Simulation summary

At the r²SCAN level, V6Fe7 (R-3m, No. 166) shows a states at the Fermi level of 0.86 per eV per atom.
According to r²SCAN, Ta3MoFe2 (P4/mmm) has a shear modulus of 77.1 GPa, a Young's modulus of 207 GPa, a Poisson ratio of 0.34, a density of 13.7 g/cm³, a hydrostatic bulk modulus of 219 GPa and a universal anisotropy index of 0.55.
At the r2SCAN+U level, CsLuNiO3 (Cmcm, No. 63) shows an energy above hull of 78 meV/atom and a density of 6.57 g/cm³.
At the r2SCAN+rVV10 level, La6BiSb2As3 (C2/m, No. 12) shows an elastic constant (C46) of -9.7 GPa.